Simulation summary

With HISS, we obtain for a near-interface C vacancy, SiO2 on the polar faces of 4H SiC, model no. 3 (SiC side of interface 1 between Si-face 4H-SiC(0001) and SiO2, depth 3.8 Å, site with bonds to 4 Si) (remark: one site in one model; shallow levels aren't counted) a lowest-formation-energy charge state with the Fermi level at the valence band edge of 4H-SiC of 2 e and a stable charge q for a Fermi energy at the 4H-SiC conduction-band edge of -2 e.